First-principles data

optPBE-vdW predicts that Ag$_2$LaY in P4/mmm has a heat of formation of -0.33 eV/atom.
PET-OMat-S (machine-learned potential) gives FeV in Pm$\bar{3}$m (-1% isotropic strain within the (001) plane) (remark: without LO-TO splitting) a highest optical phonon frequency at Γ of 208 1/cm.